Calculated properties

* 4H-carborundum, complex of a Si-site vacancy and a S atom occupying a C lattice site, 4H polytype, charge 0, spin 1, on the hexagonal site of C and the hexagonal site of Si, about Cs symmetry, nucleus: Si with 4 C at 1.83 to 1.90 Å, 1.83 Å from the atom with the most spin, mean of 2 alike: r2SCAN on HSE06 geometries (remark: the isotropic part lacks core polarization) isotropic hyperfine constant a(²⁹Si) 12.9 MHz, ²⁹Si anisotropic hyperfine parameter b (with A∥ = a + 2b) -0.14 MHz
* diamond cubic elemental silicon (space group #227), complex of a substitutional Sb impurity and a substitutional S impurity, charge 0, spin 1/2, about C3v symmetry, nucleus: Si with 4 Si at 2.35 to 2.36 Å, 3.86 Å from the atom with the most spin, mean of 3 alike: r2SCAN on HSE06 geometries (remark: the cell is far too small for this state; the isotropic part lacks core polarization) isotropic hyperfine constant a(²⁹Si) -18.2 MHz, ²⁹Si anisotropic hyperfine parameter b (with A∥ = a + 2b) -0.83 MHz
* beta-trisilicon tetranitride, vanadium atom occupying a Si lattice site, charge 0, spin 1/2, about Cs symmetry, nucleus: Si with 4 N at 1.72 to 1.73 Å, 3.08 Å from the atom with the most spin: r2SCAN on HSE06 geometries (remark: the isotropic part lacks core polarization) isotropic hyperfine constant a(²⁹Si) -17.6 MHz, ²⁹Si anisotropic hyperfine parameter b (with A∥ = a + 2b) -1.40 MHz
* alpha-quartz SiO2 (space group P3221), Ag on Si's site, charge +1, spin 1, about C1 symmetry, nucleus: Si with 4 O at 1.59 to 1.70 Å, 1.7 Å from the atom with the most spin, mean of 2 alike: DD-PBE0 on HSE06 geometries (remark: a lower, rearranged state exists; may be spin-contaminated; the isotropic part lacks core polarization) isotropic hyperfine constant a(²⁹Si) 17.9 MHz, ²⁹Si anisotropic hyperfine parameter b (with A∥ = a + 2b) -0.48 MHz
* sinoite (disilicon dinitride oxide), complex of a P atom occupying a Si lattice site and a B atom occupying a Si lattice site, charge +1, spin 1/2, about C1 symmetry, nucleus: Si with 1 O at 1.60 Å and 3 N at 1.70 to 1.81 Å, 1.81 Å from the atom with the most spin: r2SCAN on HSE06 geometries (remark: not fully relaxed; the isotropic part lacks core polarization) isotropic hyperfine constant a(²⁹Si) 26.8 MHz, ²⁹Si anisotropic hyperfine parameter b (with A∥ = a + 2b) 0.34 MHz